DFT results

According to MACE-MPA-0 (machine-learned potential), BaCa3Si8 (R32) has a VRH shear modulus G of 19.22 GPa, a VRH Young's modulus of 52.26 GPa, a maximum phonon frequency at Γ (simulation cell) of 379.8 cm^-1, an energy of mixing ΔE_mix (reference states: BaSi2 and CaSi2, both in space group P4332) of 8.243 meV/atom, a ν_VRH of 0.359 and a speed of sound (longitudinal, polycrystalline) of 5.436 km s⁻¹.

At the DFT-PBEsol level, In6AlSb7 (I-4m2) shows a VRH shear modulus G of 21.59 GPa, a VRH Young's modulus of 55.67 GPa, a second-order elastic constant C11 of 77.12 GPa, a second-order elastic constant C12 of 21.13 GPa, a second-order elastic constant C13 of 34.31 GPa and a second-order elastic constant C33 of 62.57 GPa.

At the PET-MAD-S 1.6+D3(BJ) (machine-learned potential) level, LiLuOS (P4/nmm) shows a VRH shear modulus G of 40.24 GPa, a VRH Young's modulus of 102.7 GPa, a second-order elastic constant C11 of 190.9 GPa, a second-order elastic constant C12 of 36.45 GPa, a second-order elastic constant C13 of 28.72 GPa and a second-order elastic constant C33 of 132.0 GPa.

According to DFT-PBEsol, LaZrSbO6 (P312) has a VRH shear modulus G of 53.16 GPa, a VRH Young's modulus of 140.9 GPa, a second-order elastic constant C11 of 246.3 GPa, a second-order elastic constant C12 of 126.7 GPa and a second-order elastic constant C13 of 94.03 GPa.

At the DFT-PBEsol level, K4Ca2Cd2Bi3Sb (Fmm2) shows a VRH shear modulus G of 11.96 GPa, a VRH Young's modulus of 30.16 GPa, a maximum phonon frequency at Γ (simulation cell) of 198.8 cm^-1, an energy of mixing ΔE_mix (reference states: K2CaCdSb2 and K2CaCdBi2, both in space group P-4m2) of 0.869 meV/atom, a ν_VRH of 0.261 and a speed of sound (longitudinal, polycrystalline) of 2.775 km s⁻¹.

At the PET-OMat-S (machine-learned potential) level, InAlNSb (P3m1) shows a VRH shear modulus G of 18.79 GPa, a VRH Young's modulus of 51.40 GPa, a second-order elastic constant C11 of 86.69 GPa, a second-order elastic constant C12 of 58.67 GPa, a second-order elastic constant C13 of 40.69 GPa and a second-order elastic constant C33 of 130.6 GPa.

According to PET-OMAD-S (machine-learned potential), BaCuZn2 (R-3m) has a VRH shear modulus G of 18.21 GPa, a VRH Young's modulus of 48.33 GPa, a second-order elastic constant C11 of 106.2 GPa, a second-order elastic constant C12 of 43.46 GPa, a second-order elastic constant C13 of 17.18 GPa and a second-order elastic constant C33 of 69.44 GPa.

According to SevenNet-0 (machine-learned potential), In4PSb3 (P3m1) has a VRH shear modulus G of 11.77 GPa, a VRH Young's modulus of 31.97 GPa, a second-order elastic constant C11 of 51.86 GPa, a second-order elastic constant C12 of 30.09 GPa, a second-order elastic constant C13 of 28.38 GPa and a second-order elastic constant C33 of 59.99 GPa.

According to DFT-PBEsol, Mg3BeSeTe3 (Pmm2) has a VRH shear modulus G of 16.16 GPa, a VRH Young's modulus of 43.16 GPa, a ν_VRH of 0.335, a speed of sound (longitudinal, polycrystalline) of 4.056 km s⁻¹ and a transverse sound velocity v_t of the polycrystalline aggregate of 2.019 km s⁻¹.

At the MACE-MPA-0 (machine-learned potential) level, BaAu2SnTe2Se2 (C2) shows a VRH shear modulus G of 6.32 GPa, a VRH Young's modulus of 16.95 GPa, a ν_VRH of 0.340, a speed of sound (longitudinal, polycrystalline) of 1.996 km s⁻¹, a transverse sound velocity v_t of the polycrystalline aggregate of 0.982 km s⁻¹ and a Debye temperature Θ_D from the average sound velocity of 101.7 K.

At the PET-OMat-S (machine-learned potential) level, SnSiS2Se2 (C2) shows a VRH shear modulus G of 10.21 GPa, a VRH Young's modulus of 25.94 GPa, a ν_VRH of 0.270, a speed of sound (longitudinal, polycrystalline) of 3.039 km s⁻¹, a transverse sound velocity v_t of the polycrystalline aggregate of 1.706 km s⁻¹ and a Debye temperature Θ_D from the average sound velocity of 183.8 K.

According to MACE-MPA-0 (machine-learned potential), AgTlSe2 (R-3m) has a VRH shear modulus G of 19.54 GPa, a VRH Young's modulus of 52.41 GPa, a second-order elastic constant C11 of 78.68 GPa, a second-order elastic constant C12 of 40.05 GPa, a second-order elastic constant C13 of 45.03 GPa and a second-order elastic constant C33 of 78.10 GPa.

According to SevenNet-l3i5 (machine-learned potential), Ni5GaAs (P4/mmm) has a VRH shear modulus G of 48.64 GPa, a VRH Young's modulus of 133.0 GPa, a second-order elastic constant C11 of 223.9 GPa, a second-order elastic constant C12 of 125.4 GPa, a second-order elastic constant C13 of 152.3 GPa and a second-order elastic constant C33 of 189.5 GPa.

At the PET-OMAD-S (machine-learned potential) level, LaAgMg3In2 (P-4m2) shows a VRH shear modulus G of 28.41 GPa, a VRH Young's modulus of 71.47 GPa, a maximum phonon frequency at Γ (simulation cell) of 235.1 cm^-1, an energy of mixing ΔE_mix (reference states: LaAgIn5 and LaAgMg5, both in space group P4/mmm) of -95.72 meV/atom, a ν_VRH of 0.258 and a speed of sound (longitudinal, polycrystalline) of 4.034 km s⁻¹.

At the PET-OMAD-S (machine-learned potential) level, RuPdAl2 (P4/mmm) shows a VRH shear modulus G of 96.31 GPa, a VRH Young's modulus of 245.8 GPa, a maximum phonon frequency at Γ (simulation cell) of 332.7 cm^-1, a ν_VRH of 0.276, a speed of sound (longitudinal, polycrystalline) of 6.206 km s⁻¹ and a transverse sound velocity v_t of the polycrystalline aggregate of 3.450 km s⁻¹.

At the MACE-MPA-0 (machine-learned potential) level, Cu2SnSiP4 (I-4) shows a VRH shear modulus G of 24.08 GPa, a VRH Young's modulus of 64.76 GPa, a second-order elastic constant C11 of 85.19 GPa, a second-order elastic constant C12 of 59.78 GPa, a second-order elastic constant C13 of 58.87 GPa and a second-order elastic constant C33 of 102.5 GPa.

According to PET-OMat-S (machine-learned potential), InHgBi2As2 (Pm) has a VRH shear modulus G of 9.09 GPa, a VRH Young's modulus of 24.72 GPa, a ν_VRH of 0.360, a speed of sound (longitudinal, polycrystalline) of 2.203 km s⁻¹, a transverse sound velocity v_t of the polycrystalline aggregate of 1.031 km s⁻¹ and a Debye temperature Θ_D from the average sound velocity of 113.0 K.

At the PET-OMat-S (machine-learned potential) level, MoNi5 (P-62m) shows a VRH shear modulus G of 80.32 GPa, a VRH Young's modulus of 214.4 GPa, a second-order elastic constant C11 of 341.4 GPa, a second-order elastic constant C12 of 178.6 GPa, a second-order elastic constant C13 of 130.8 GPa and a second-order elastic constant C33 of 377.6 GPa.

At the PET-OMat-S (machine-learned potential) level, YScV2O8 (I-4) shows a VRH shear modulus G of 51.69 GPa, a VRH Young's modulus of 138.8 GPa, a maximum phonon frequency at Γ (simulation cell) of 797.8 cm^-1, a ν_VRH of 0.342, a speed of sound (longitudinal, polycrystalline) of 7.018 km s⁻¹ and a transverse sound velocity v_t of the polycrystalline aggregate of 3.437 km s⁻¹.

According to PET-MAD-S 1.6 (machine-learned potential), Ti3TaIn2C2 (P3m1) has a VRH shear modulus G of 86.43 GPa, a VRH Young's modulus of 210.5 GPa, a second-order elastic constant C11 of 247.3 GPa, a second-order elastic constant C12 of 75.23 GPa, a second-order elastic constant C13 of 59.42 GPa and a second-order elastic constant C33 of 237.7 GPa.

According to EAM (force field), PtAl6 (C2/m) has a VRH shear modulus G of 40.45 GPa, a VRH Young's modulus of 106.8 GPa, a ν_VRH of 0.321, a speed of sound (longitudinal, polycrystalline) of 5.345 km s⁻¹, a transverse sound velocity v_t of the polycrystalline aggregate of 2.746 km s⁻¹ and a Debye temperature Θ_D from the average sound velocity of 365.0 K.

At the DFT-PBEsol level, RbCdInBr6 (P312) shows a VRH shear modulus G of 5.16 GPa, a VRH Young's modulus of 13.74 GPa, a second-order elastic constant C11 of 28.55 GPa, a second-order elastic constant C12 of 14.72 GPa and a second-order elastic constant C13 of 9.77 GPa.

At the PET-OMat-S (machine-learned potential) level, Ta5NbSi4 (P4/m) shows a VRH shear modulus G of 102.9 GPa, a VRH Young's modulus of 263.5 GPa, a maximum phonon frequency at Γ (simulation cell) of 443.9 cm^-1, an energy of mixing ΔE_mix (reference states: Nb3Si2 and Ta3Si2, both in space group P4/mbm) of 11.40 meV/atom, a ν_VRH of 0.280 and a speed of sound (longitudinal, polycrystalline) of 5.393 km s⁻¹.

At the DFT-PBEsol level, CaSn2Se3 (P-3m1) shows a VRH shear modulus G of 30.40 GPa, a VRH Young's modulus of 76.83 GPa, a second-order elastic constant C11 of 90.99 GPa, a second-order elastic constant C12 of 28.14 GPa and a second-order elastic constant C13 of 41.91 GPa.